nitrided SiO2 layer on the basal faces of 4H-SiC, Si atom (bonded to 2 O at 1.65 to 1.66 Å, 1 C at 2.07 Å and 1 Si at 2.46 Å; 1.4 Å from the defect's centre; 1.5 Å into the amorphous SiO2 from the interface at the C face (000-1) of 4H-SiC) at an O vacancy (charge 0; 2.3 Å into the amorphous SiO2 from the interface at the C face (000-1) of 4H-SiC) in a stack
functional: PBEsol ΔSCF on HSE06 geometries
remark: atoms' shifts narrowly missed their lab check; one small model of the interface; the frozen core made Si's shifts 12% too large in test molecules
core-level Si 2p binding-energy shift (relative to the same atom without the defect): -0.45 eV
initial-state part of the Si 2p shift (relative to the same atom without the defect): -0.01 eV
final-state (screening) part of the Si 2p shift (relative to the same atom without the defect): -0.44 eV

reaction Zr(CH3)2Cp2* + H* → Zr(CH3)Cp2* + CH4* on Si-terminated ZrSi2(021) (axes c < a < b)
functional: optB88-vdW//rev-vdW-DF2
remark: this method puts whole depositions too far uphill
reaction energy (each species adsorbed separately): -0.39 eV